Computed values

MgZrGa6 intermetallic (space group C2/m), P4/mmm ordering / r2SCAN+D3(BJ)-ATM / theoretical energy gap 0.00 eV
Ga2SeS (space group Cm), -2% uniaxial strain along [100] / evGW@r2SCAN (remark: doubtful: the step to a band edge, which was taken from another method's bands, may not hold here) / theoretical energy gap 2.57 eV
scandium gallium nitride Sc5Ga3N8 (space group C222) / mBEEF / theoretical energy gap 1.67 eV
Nb3W4Mo intermetallic (space group P4/mmm), uniaxial strain ε = -3% along [110] / DFT (LDA) / theoretical energy gap 0.00 eV
Ba4SbI5 (space group Immm) / DFT (LDA) / theoretical energy gap 1.60 eV
Hg3Mg2SSe4 (space group R3m) / DFT-HSE06 / theoretical energy gap 0.77 eV
Mo2Ti2S3Te5 (space group P3m1) / HSE12s+SOC / theoretical energy gap 0.00 eV
ZrBa2GeO6 (space group P4/mmm), ordering with P4/mmm symmetry, 67% of pairs unlike / DFT-HSE06 / theoretical energy gap 4.51 eV